Computed values

* Pd2GaSb (Pmn21), wavelength: 633, thickness: 10: r2SCAN CIELAB chroma C*_ab 3, integrated solar absorptance A_sol of an optically flat surface 40 %, daylight transmittance at a film thickness of 10 nm 20 %, width of the hyperbolic energy window 0.00 eV, reflectivity difference ΔR between polarisations at λ = 633 nm 8 points, mean absorption cross section per unit volume of a small sphere in water at wavelengths from 400 to 700 nm 13.9 μm² per μm³
* tetragonal Pd₅InSb (P4/mmm, No. 123), wavelength: 633, thickness: 10: PBE CIELAB chroma C*_ab 7, integrated solar absorptance A_sol of an optically flat surface 34 %, daylight transmittance at a film thickness of 10 nm 26 %, width of the hyperbolic energy window 0.00 eV, reflectivity difference ΔR between polarisations at λ = 633 nm 1 points
* tetragonal Pt₂AlSn₂ (P4̄m2, No. 115), wavelength: 633, thickness: 10: PBEsol CIELAB chroma C*_ab 16, integrated solar absorptance A_sol of an optically flat surface 28 %, daylight transmittance at a film thickness of 10 nm 41 %, width of the hyperbolic energy window 0.00 eV, reflectivity difference ΔR between polarisations at λ = 633 nm 10 points
* cubic BaIn (Pm3̄m, No. 221), wavelength: 633, thickness: 10: PBE CIELAB chroma C*_ab 15, integrated solar absorptance A_sol of an optically flat surface 36 %, daylight transmittance at a film thickness of 10 nm 41 %, width of the hyperbolic energy window 0.00 eV, reflectivity difference ΔR between polarisations at λ = 633 nm 0 points
* LuPdZn (P-62m), wavelength: 633, thickness: 10: PBE CIELAB chroma C*_ab 6, integrated solar absorptance A_sol of an optically flat surface 34 %, daylight transmittance at a film thickness of 10 nm 35 %, width of the hyperbolic energy window 0.00 eV, reflectivity difference ΔR between polarisations at λ = 633 nm 3 points
* tetragonal SrPt₂Al₂ (I4/mmm, No. 139), wavelength: 633, thickness: 10: PBEsol CIELAB chroma C*_ab 22, integrated solar absorptance A_sol of an optically flat surface 31 %, daylight transmittance at a film thickness of 10 nm 39 %, width of the hyperbolic energy window 0.00 eV, reflectivity difference ΔR between polarisations at λ = 633 nm 8 points, mean absorption cross section per unit volume of a small sphere in water at wavelengths from 400 to 700 nm 29.0 μm² per μm³
* Cd3Se (P4/mmm), wavelength: 633, thickness: 10: r2SCAN CIELAB chroma C*_ab 13, integrated solar absorptance A_sol of an optically flat surface 38 %, light transmittance τ_v for a 10-nm-thick layer 45 %, width of the hyperbolic energy window 0.71 eV
* cubic Y₂PtZn (Fm3̄m, No. 225), wavelength: 633, thickness: 10: PBEsol CIELAB chroma C*_ab 17, integrated solar absorptance A_sol of an optically flat surface 41 %, light transmittance τ_v for a 10-nm-thick layer 53 %, width of the hyperbolic energy window 0.00 eV